Calculated properties

According to DFT-r2SCAN, the (321) face of C16 copper dialuminide has a surface energy of 1.3 J m-2.

According to DFT-r2SCAN, the (102) face of LiBaAlF<sub>6</sub> (space group P2<sub>1</sub>/c, No. 14) has a surface energy of 0.6 J m-2.

According to DFT-r2SCAN, the (103) surface of SrMg5Sn2 (space group Immm) has a surface energy of 0.6 J m-2.

According to DFT-r2SCAN, the (21-31) face of MnPdGe (space group P-62m, No. 189) has a surface energy of 1.2 J m-2.

According to DFT-r2SCAN, the (211) face of Fe<sub>5</sub>SiB<sub>2</sub> (space group I4/mcm, No. 140) has a surface energy of 2.5 J m-2.

At the DFT-r2SCAN level, the (112) face of ZrCuGe<sub>2</sub> (space group P4/nmm, No. 129) shows a surface energy of 1.5 J m-2.

According to DFT-r2SCAN, the (331) surface of Zn4Se3S (space group P-43m) has a surface energy of 0.6 J m-2.

At the r2SCAN+rVV10 level, the (102) face of defect chalcopyrite zinc gallium telluride shows a surface energy of 0.5 J m-2.